Simulation summary

Al2In4P3Sb3 (space group P3m1, No. 156), ε_[11-20] = +1.6%, uniaxial by r2SCAN meta-GGA -> average volume per atom 28.6 A^3/atom
CrB-type ScSi (space group Cmcm), -2% uniaxial strain along [010] by HSE06 hybrid DFT -> average volume per atom 17.7 A^3/atom
ordered Hg0.5Zn0.5Se (space group R3m, No. 160) by DFT (PBEsol) (remark: without LO-TO splitting) -> top zone-centre optical mode 221 cm-1
HfCu2Ba2Se4S (space group Cm, No. 8) by MACE-MPA-0 (machine-learned potential) -> average volume per atom 25.3 A^3/atom
Zn7S5Te2 (space group R3m, No. 160) by HSE06 hybrid DFT -> average volume per atom 22.4 A^3/atom
SnTiS4 (space group P-3m1, No. 164), (0001)-plane biaxial strain: +0.75% by rev-vdW-DF2 -> average volume per atom 21.3 A^3/atom
HfAl7 (space group Fm-3m) by DFT-LDA -> calculated energy gap 0.00 eV
BaMgAsBr (space group P4/nmm), +2% biaxial strain in the (110) plane by vdW-DF (remark: without LO-TO splitting) -> top zone-centre optical mode 264 cm-1
AuK5Cl4 (space group C2/m, No. 12) by HSE06 hybrid DFT -> calculated energy gap 3.95 eV
Pt3Se4Te2 (space group P3m1, No. 156) by rVV10 -> elastic modulus C33 49.47 GPa, elastic modulus C44 25.86 GPa, Poisson's ratio (Hill) 0.275
AlKS2 (space group R-3m, No. 166) by DFT (PBEsol) -> elastic modulus C13 28.40 GPa, elastic modulus C33 114.8 GPa, elastic modulus C44 32.83 GPa, Poisson's ratio (Hill) 0.250, polycrystalline P-wave velocity 6.312 km s⁻¹, polycrystalline transverse sound velocity 3.645 km s⁻¹
In2GaP2As (space group I-4m2), +1.5% biaxial strain in the (001) plane by GFN1-xTB (tight binding) -> average volume per atom 25.5 A^3/atom
GaIn3TeSe3 (space group Pm, No. 6) by r2SCAN meta-GGA -> mean high-frequency relative permittivity 10.70, long-wavelength index of refraction (isotropic average) 3.271
TiW4Ta2 (space group R-3m, No. 166) by DFT (PBEsol) -> formation energy per atom -0.05 eV/atom
InGaAlPAs2 (space group Cm) by DFT (PBEsol) (remark: doubtful) -> mean high-frequency relative permittivity 11.51, long-wavelength index of refraction (isotropic average) 3.393
SrThRbCsS4 (space group P2/m, No. 10) by DFT (PBEsol) -> average volume per atom 30.4 A^3/atom
BaRu2BP (space group I4mm) by HSE06 hybrid DFT -> minimum optical phonon frequency ω_min at the Γ point (imaginary modes negative) 75.72 cm-1
GaAlRu3W (space group I4/mmm, No. 139) by DFT-LDA -> density of states within about 0.4 eV of the Fermi energy 0.562 states/eV per atom
Ca2MgNBi (space group P4/mmm, No. 123) by HSE06 hybrid DFT -> formation energy per atom -0.92 eV/atom
SnPbMg2S4 (space group Pmm2, No. 25) by r²SCAN+rVV10 -> effective mass of electrons 0.28 m₀
Ga4PAsSb2 (space group Pmm2, No. 25) by MS1 -> formation energy per atom -0.22 eV/atom
In4SiGe3O14 (space group P1, No. 1) by HSE06 hybrid DFT -> average volume per atom 12.6 A^3/atom
hafnium oxide (space group Pmn21, No. 31), +3.38% shear, axes [100] and [010] by r2SCAN meta-GGA -> E_strain 3.614 meV per atom, shear stress 3.050 GPa
SnZr2Mg (space group P4/mmm, No. 123) by HSE12s -> calculated energy gap 0.00 eV